First-principles data

MgCdZnSeS2 in C2 by LDA (remark: doubtful: it includes the strain energy of another functional's geometry) => ΔE_mix vs. Imm2 MgCdZnS3 and Imm2 MgCdZnSe3 0.963 meV atom⁻¹
MgCdZnSe2S in C2 by HSE (remark: doubtful: it includes the strain energy of another functional's geometry) => ΔE_mix vs. Imm2 MgCdZnS3 and Imm2 MgCdZnSe3 7.582 meV atom⁻¹
Mg2Cd2Zn2Se5S in C2 by r2SCAN-L (remark: doubtful: it includes the strain energy of another functional's geometry) => ΔE_mix vs. Imm2 MgCdZnS3 and Imm2 MgCdZnSe3 0.833 meV atom⁻¹